Simulation summary

## Al3 Ir1 La1, (100)-oriented film, approximately 9 Å thick, with Ge on the outermost Al sites
rev-vdW-DF2 results
vacuum work function: 4.07 eV

## Mo1 V4 (#166), (0001) facet, 8.7 Å thick film
vdW-DF2 results
vacuum work function: 3.46 eV

## Al2 Ga3 Y1 (#164), (10-10) facet, 15.7 Å thick film
DFT (PBEsol) results
vacuum work function: 4.22 eV

## Ag1 Au2 In1 (#119), (100) facet, 6.1 Å thick film
HSEsol+SOC results
vacuum work function: 4.52 eV

## IrPd8 (I4/mmm), (001) surface, 7.7 Å film
DFT (PBEsol) results
vacuum work function: 5.29 eV

## PdNi4Cu4 (I4/mmm), (110) surface, 10.7 Å film
DFT (PBEsol) results
vacuum work function: 4.99 eV

## C1 Hf2 Ni1 (#63), (110) facet, 9.8 Å thick film
hybrid DFT (HSE06) results
vacuum work function: 3.26 eV

## Al1 C1 Cr1 Ti1 (#187), (11-20) facet, 7.3 Å thick film
DFT (PBEsol) results
vacuum work function: 3.63 eV